crystal, symmetry, system, method, remark, result
Ga2O6V7, "C2/m, no. 12", -, r2SCAN meta-GGA, "doubtful: a missing or small moment may come from starting with too little spin, or none", DOS within ~0.4 eV of E_F 0.642 states/eV per atom
Mo4SSe9Ti, "P3m1, no. 156", -, GGA-PBEsol, -, DOS within ~0.4 eV of E_F 0.539 states/eV per atom
C12H12Br4CuN2, P-1, -0.8% biaxial strain in the (100) plane, rVV10, "doubtful: a missing or small moment may come from starting with too little spin, or none", DOS within ~0.4 eV of E_F 0.086 states/eV per atom
Co4NbTi, "F-43m, no. 216", -, r2SCAN meta-GGA, -, DOS within ~0.4 eV of E_F 1.205 states/eV per atom; degree of spin polarisation around E_F 4.58 %; highest spin magnetic moment among all atomic sites 1.450 μB
C2NOZr4, "Imma, no. 74", -, BEEF-vdW, -, DOS within ~0.4 eV of E_F 0.278 states/eV per atom
FeNi9Zn2, "P4/mmm, no. 123", at 5 GPa, GGA-PBEsol, -, DOS within ~0.4 eV of E_F 1.042 states/eV per atom; degree of spin polarisation around E_F -31.48 %; highest spin magnetic moment among all atomic sites 2.586 μB
Nb2Se8VW, "Pmm2, no. 25", -, HSE06+D3(BJ), -, DOS within ~0.4 eV of E_F 0.158 states/eV per atom; highest spin magnetic moment among all atomic sites 1.524 μB
MnPb4, "Fmmm, no. 69", -, r2SCAN meta-GGA, "not the ground state; doubtful: the average over energy may be far from the value at the Fermi level itself, and can even change the other way", DOS within ~0.4 eV of E_F 0.580 states/eV per atom
NbNi2Si2Ta, "Pmn21, no. 31", at 12 GPa, GGA-PBEsol, -, DOS within ~0.4 eV of E_F 0.559 states/eV per atom
Hf2MoSe8Zr, "C2/m, no. 12", -, r2SCAN+rVV10, doubtful: the cell isn't fully relaxed, DOS within ~0.4 eV of E_F 0.288 states/eV per atom; degree of spin polarisation around E_F 73.80 %; highest spin magnetic moment among all atomic sites 1.743 μB
Al6BiGa2P6Sb, "Cm, no. 8", at 0.5 GPa, GGA-PBEsol, "doubtful: the average over energy may be far from the value at the Fermi level itself, and can even change the other way", DOS within ~0.4 eV of E_F 0.123 states/eV per atom
Cr2FePt9, "P4/mmm, no. 123", -, BLYP, -, DOS within ~0.4 eV of E_F 1.147 states/eV per atom; degree of spin polarisation around E_F 24.92 %; highest spin magnetic moment among all atomic sites 3.214 μB
Mo2Se3Te, "P-1, no. 2", P-1 order with 41% unlike pairs, HSE06+D3(BJ), -, DOS within ~0.4 eV of E_F 0.155 states/eV per atom
AlIrO4, "I41md, no. 109", -, r2SCAN meta-GGA, -, DOS within ~0.4 eV of E_F 0.306 states/eV per atom
S4Sn3Te4V, "C2, no. 5", -, GGA-PBEsol, -, DOS within ~0.4 eV of E_F 0.517 states/eV per atom; degree of spin polarisation around E_F 19.01 %; highest spin magnetic moment among all atomic sites 0.664 μB
ClCuI, "P-1, no. 2", P-1 order with 54% unlike pairs, GGA-PBEsol, -, DOS within ~0.4 eV of E_F 0.533 states/eV per atom
SnMo3SSe7, P3m1, -, HSE06 hybrid DFT, -, DOS within ~0.4 eV of E_F 0.171 states/eV per atom
Cr2P, Pnma, -, GGA-PBEsol, -, DOS within ~0.4 eV of E_F 1.038 states/eV per atom; degree of spin polarisation around E_F 1.46 %; highest spin magnetic moment among all atomic sites 1.018 μB
As2Au3Lu, "C2/m, no. 12", on the lattice of LaAu3As2, optPBE-vdW, "doubtful: a control may not isolate what it is meant to, or may not be quite as described", DOS within ~0.4 eV of E_F 0.356 states/eV per atom
FeGeSc, "I4/mmm, no. 139", no spin, SOGGA11, -, DOS within ~0.4 eV of E_F 0.762 states/eV per atom; relative energy vs. the run started from ferromagnetic order 2.20 meV per Fe atom
Ag2Ga2MgY2, "P-1, no. 2", C2/m order, r2SCAN meta-GGA, -, DOS within ~0.4 eV of E_F 0.523 states/eV per atom
CoO3Pd, "R3c, no. 161", R3 order with 100% unlike pairs, r2SCAN meta-GGA, -, DOS within ~0.4 eV of E_F 0.552 states/eV per atom; energy relative to the R-3 ordering 19.97 meV per atom
Al2O9Sr3Ti, "P-3m1, no. 164", +3% uniaxial strain along [0001], r2SCAN meta-GGA, -, DOS within ~0.4 eV of E_F 0.546 states/eV per atom; strain energy 8.067 meV per atom; uniaxial tensile stress (negative in compression) 7.803 GPa
Ta5BSn3, P63/mcm, -, rMS-RPBEl, -, DOS within ~0.4 eV of E_F 0.529 states/eV per atom